Computed values

r²SCAN+U run on murdochite-type Mg6MnO8 finished: V/N = 10 A^3/atom
DFT-r2SCAN run on Y4Ni2Zn3(170) slab in Cmmm, without spin polarization finished: surface energy per unit area = 1.2 J/m^2
DFT-HSE06 run on SrAgP in P63/mmc finished: calculated electronic band gap = 0.9 eV
DFT-r2SCAN run on Cs2CrSe3 in Cmcm finished: formation energy = -1.1 eV atom⁻¹